First-principles data

| Crystal | Symmetry | System | Functional | Remark | Result |
|---|---|---|---|---|---|
| C₂H₂(ads) → 2 CH(ads) on Rh(111) with 23.8 preadsorbed B atoms per nm² | - | 1.01 nm² cell | r²SCAN+rVV10//rev-vdW-DF2 | not checked against measurements; the surface itself rearranges; the layer rearranges into a lower form than its reference; the layer has a lower arrangement that the search missed; the slab's lower magnetic state isn't used | reaction energy (each species adsorbed separately) -0.46 eV |
| gas-phase dissociative electron attachment e⁻ + Si(nPr)Cl2 → Si(nPr)Cl + Cl⁻ | - | - | PBE0-D3(BJ)//ωB97X-D3(BJ) | not checked against measurements | thermochemical threshold energy at 0 K 0.05 eV |
| an extra Ga atom in amorphous Ta4N5 | - | relaxed from the largest voids, mean over sites | r²SCAN | a learned potential made the glass | Bader charge of Ga (at rest) 0.43 e; Bader volume of Ga (at rest) 14.4 Å³; magnetic moment of Ga (at rest) 0.0 μB; distance from Ga to its nearest atom (at rest) 2.13 Å |
| vitreous As₂Se₃ | - | reaction As-Se + H2O → As-OH + H-Se of one molecule with one As-Se bond, at one 2.4 Å bond picked as typical, with the attacked As bonded to 3 Se, and the leaving Se to 1 Se and 1 As at an angle of 97° to the bond | r²SCAN on r²SCAN+rVV10 geometries | the same calculation in r2SCAN+rVV10 missed its lab check on reaction energies; a learned potential made the glass | reaction energy (from the free gas and the empty glass, negative if favourable) 0.85 eV |
| CaSi | Cmcm | 0.2 at.% excess Ca | RPBE + transition-state theory with r²SCAN vibrations | the same calculation in r2SCAN missed its lab check on diffusion in compounds; a lower path may exist | Arrhenius activation energy at 300 °C of the net-transport (not tracer) diffusivity of whole formula units (along b) 3.41 eV; log10 of the net-transport (not tracer) diffusivity of whole formula units in cm²/s at 100 °C (along b) -44.5; log10 of the net-transport (not tracer) diffusivity of whole formula units in cm²/s at 300 °C (along b) -29.1; log10 of the net-transport (not tracer) diffusivity of whole formula units in cm²/s at 400 °C (along b) -24.6 |
| CH₃C(O)CC(CH₂)O* + O* -> CH₃C(O)CC(CH)O* + OH* on Mo (110) | - | - | optB88-vdW//rev-vdW-DF2 | not checked against measurements | reaction energy (each species adsorbed separately) 1.05 eV |
| amorphous In-Ga-Zn-O (In:Ga:Zn = 1:4:1) | - | Ga atom (bonded to 4 O at 1.81 to 1.92 Å), defect-free, quenched sample 2 | HSE06 on r²SCAN geometries | such values missed their lab check; a learned potential made the glass | quadrupole coupling C_Q of ⁷¹Ga 20.4 MHz |
| dried amorphous SiO2, with strained, exposed Si and 1.4 free OH per nm² | - | reaction O-H* + HfCl4 → O-HfCl3* + HCl (first ligand exchange), 1.45 nm² cell | rev-vdW-DF2//r²SCAN+rVV10 | r2SCAN+rVV10 missed its lab check on barriers; a higher saddle may lie on the way; a lower path may exist; one patch of a glass that a learned potential made | activation barrier (from the adsorbed state) 0.79 eV; transition-state energy (relative to the separated reactants) -0.21 eV; reverse barrier (from the adsorbed products) 0.47 eV; overall barrier (largest rise from any state to a later one, desorption included) 0.79 eV |
| amorphous InGaZnO₄ with 6.9 OH groups/nm² | - | surface O atom (bonded to Ga, and to Zr of the adsorbate; 0.5 Å below the adsorbate-free surface's top heavy atom) beside the adsorbed product of the step O-Zr(NEtMe)3* + H2O → O-Zr(NEtMe)2(OH)* + HNEtMe (earlier: Zr(NEtMe)4 binds at O-H and loses NEtMe as HNEtMe), coverage 0.86 per nm² | PBEsol ΔSCF on r²SCAN+rVV10 geometries | its lab check passed, but had no case like this; one small patch, and a learned potential made the glass; the surface is metastable, as it has a lower form; the product may have lower forms | core-level O 1s binding energy (from the vacuum level of the adsorbate-free surface, calibrated to one measured line) 534.83 eV; core-level O 1s binding-energy shift (relative to the substrate's own line) 0.19 eV |
| S-covered Ni(111) at a coverage of 4.8 S atoms/nm², starting from the clean surface | - | 0.62 nm² cell | r²SCAN+rVV10 | this method missed its lab check on level shifts | work function 5.47 eV; change in work function from the unmodified surface 0.53 eV |
| surface obtained from fluorinated wurtzite ZnO(0001) (bridging F density 5.6 nm⁻²) by substituting 2 F per O at a density of 5.5 O nm⁻² | - | 1.08 nm² cell | RPBE//r²SCAN+rVV10 | the polar slab has an unscreened field | shift of the vacuum level from the unmodified surface (against the potential deep in the slab) 0.91 eV |
| amorphous TiO₂ with 4.1 OH/nm² | - | reaction [C5H5N]H* + HfCl4 → [C5H5N]HfCl3* + HCl at a full inhibitor layer of pyridine (bound by pyridine + H* → C5H6N*; 1.4 per nm²), 1.46 nm² cell, gas at 10 Pa | transition-state theory on ωB97M-V//r²SCAN+rVV10 | not checked against measurements; a lower path may exist; an unconfirmed saddle; one patch of a glass that a learned potential made; the reference layer relaxed to a lower form; with estimated vibrations | log10 of the net rate per site in s⁻¹, ignoring competing reactions (150 °C) -7.4; log10 of the net rate per site in s⁻¹, ignoring competing reactions (250 °C) -3.5; log10 of the net rate per site in s⁻¹, ignoring competing reactions (350 °C) -0.9 |
| diamond cubic Si | Fd-3m | interstitial Be, charge +2, Td symmetry, atom: the defect's Be, with 10 Si as neighbours | RPBE at r²SCAN's lattice | - | single-atom (Einstein) wavenumber (stiffest axis, with all other atoms held, 64-site cell, one k-point) 250 cm-1 |
| gas-phase reaction Si(NMe2)(OMe)3 → Si(NMe2)(OMe)2 + OMe | - | - | PBE0-D3(BJ) | - | Si-O distance to the leaving ligand in the reactant 1.637 Å; total Wiberg-Mayer bond order to the leaving ligand 0.75; relaxed force constant of the bond that breaks 466 N/m; Bader charge on the leaving ligand in the reactant -0.83 e; electronic dissociation energy to unrelaxed fragments 510 kJ/mol |
| Zr | P63/mmc | dissolved Ni | RPBE on r²SCAN geometries | the same calculation in r2SCAN missed its lab check | equilibrium activation energy of diffusion as an interstitial, from its most stable site 0.54 eV |
| gaseous Te(SiH3)Cl | - | name: chloro(silyl)tellurium | PBE0-D3(BJ)//ωB97X-D3(BJ) | not checked against measurements | vertical ionization energy 8.58 eV; adiabatic ionization energy 8.39 eV; vertical electron affinity 0.88 eV; adiabatic electron affinity 1.91 eV; anion vertical detachment energy 3.01 eV |
| t-HfO₂:La (P42/nmc) with 6.25% La on the cation sublattice and 1.56% charge-compensating V_O on the O sublattice | - | clamped to the polar phase's (111) plane at -3% biaxial strain, in its own lowest orientation, one quasi-random Hf30La2O63 cell | r²SCAN+rVV10 | not checked against measurements; the tetragonal cell is distorted, and is tetragonal only on average | mean optical permittivity 4.74 |
| Cl substituting for Al at the coincidence interface of RuAl(110) with N-terminated TiN(111) | - | one solute atom per 1.64 nm², matched at 13:21 surface cells, rotated by 11.3°, TiN strained by 1.7% and -1.2% | RPBE | the same calculation in r2SCAN missed its lab check; an idealized interface, with no sites tried inside the TiN | Rice-Wang change in the work of separation per solute atom (negative if embrittling) (solute on the RuAl fracture surface) -2.41 eV |
| monoclinic HfO2 | P21/c | interstitial Cu, net spin 1 μB at charge 0 and 0 μB at charge -1 | r²SCAN | one charge is never the lowest (negative U); the host also self-traps holes; such barriers missed their lab check, and real ones can be far lower | Marcus capture barrier (hole capture at charge -1) 2.46 eV |
| RuAl | Pm3̄m | substitutional argon impurity at the aluminum site | RPBE | not checked against measurements | formation energy relative to that of Ar's most stable site (extreme Ru-rich limit, where a native defect costs no energy) 0.61 eV; formation energy relative to that of Ar's most stable site (extreme Al-rich limit, where a native defect costs no energy) 2.69 eV; formation energy relative to that of Ar's most stable site (chemical potentials midway between their two extremes) 1.65 eV |
| amorphous oxide of In and Zn in the atomic ratio 1:1 | - | O atom (bonded to 2 In and 2 Zn; 3.11 Å from the defect) at an O vacancy (charge +2; the missing O was bonded to 1 In and 3 Zn; nearest metals Zn at 1.9 Å, In at 2.1 Å, Zn at 2.2 Å, Zn at 3.1 Å and Zn at 3.2 Å) | LAK on r²SCAN geometries | such values missed their lab check; a learned potential made the glass | quadrupole coupling C_Q of ¹⁷O -3.08 MHz |
| bare Ru(0001) | - | F atom (in F3W; bonded to W, and to Ru of the surface; one of 2 alike) of the adsorbed product of the step WF4* → WF3* + F* (earlier: WF6 dissociates at its bond to F, then the fragment gives F to the face), coverage 0.99 per nm² | r²SCAN+rVV10 | the product may have lower forms | bond length F-W 1.96 Å; bond length F-Ru (to the surface) 2.22 Å; height above the adsorbate-free surface's top heavy atom 2.2 Å |
| the gas-phase dissociative electron attachment e⁻ + GeHBr3 → GeHBr2 + Br⁻ | - | - | r²SCAN-D4//ωB97X-D3(BJ) | not checked against measurements | thermochemical threshold energy at 0 K -0.10 eV |
| gas-phase reaction ZnH(NiPr2) → ZnH + NiPr2 | - | - | ωB97M-V//PBE0-D3(BJ) | not checked against measurements; unsure, as CCSD(T) disagrees | bond dissociation enthalpy at 298 K 302.2 kJ/mol; Gibbs energy of reaction at 298 K and 1 bar 254 kJ/mol; Gibbs energy of reaction at 500 K and 1 bar 220 kJ/mol; Gibbs energy of reaction at 700 K and 1 bar 187 kJ/mol |